Calculated properties

compound; space group; case; theory; electron work function [eV]
LaMnCoGe2 (1 0 1) surface; I-4m2, No. 119; top layer Ge, then Co; r²SCAN; 4.58
L12 NiPt3 (1 1 1) surface; Pm-3m, No. 221; top layer NiPt3, then NiPt3; r²SCAN; 5.28